First-principles data

Calculations on La4GaSiN [Cmcm] with r2SCAN meta-GGA yield a C_abs/V of a small sphere in water (400–700 nm) of 18 μm²/μm³ and a C_abs/V of a small sphere in water (700–1350 nm) of 6.4 μm²/μm³.
With r2SCAN+U, we obtain for orthorhombic Rb2UF6 [No. 71] an electron effective mass along a of 14 m0.
With r2SCAN+U shifted to the HSE06 gap, we obtain for FeReF6 [C2/m] a direct-transition absorption onset at α = 1 × 10⁴ cm⁻¹ of 4.19 eV, a computed absorption onset relative to the band gap of 1.12 eV, a direct-transition absorption onset at α = 10 × 10⁴ cm⁻¹ of 4.61 eV, an α_dir(589 nm) of 0.00 per μm and an ideal PCE at 0.5 μm absorber thickness (direct transitions only) of 0.0 %.
With r2SCAN+U, we obtain for hexagonal AgCoO2 [No. 194] a linear pressure coefficient of Eg of 1.1 meV/GPa, a computed volume deformation potential of the band gap aV of -0.20 eV, a computed aV (lowest direct gap) of -0.86 eV and a bulk modulus of 185 GPa.
With r2SCAN meta-GGA, we obtain for monoclinic NiPt3Si4 [No. 11] a reflectance at a wavelength of 450 nm of 45 %, a reflectance at a wavelength of 550 nm of 43 %, a reflectance at a wavelength of 633 nm of 42 % and a reflectance at a wavelength of 650 nm of 42 %.
Calculations on rhombohedral Ba4NiRe2O12 [No. 166] with r2SCAN+U yield an effective valence band density of states (300 K) of 5.6e+20 per cm³, a splitting between the top valence band and the next same-spin band of 0.00 eV and an absolute VBM↑–VBM↓ separation of 0.02 eV.
With r2SCAN meta-GGA, we obtain for orthorhombic Cu3Al [No. 71] a hyperbolic bandwidth of 0.00 eV and an average interband dielectric loss factor ε″ over the 800–2500 nm band of 14.
Calculations on Sr2NBr [R-3m] with r2SCAN meta-GGA yield an electric field gradient Vzz at Sr of 3.06 ×10²¹ V/m², a Sr quadrupolar asymmetry parameter ηQ of 0.00, a modulus of the strontium nuclear quadrupole coupling e²Qq/h of 22.5 MHz, a max. NQR freq. (Sr) of 3.76 MHz, an electric field gradient Vzz at N of 1.05 ×10²¹ V/m² and a N quadrupolar asymmetry parameter ηQ of 0.00.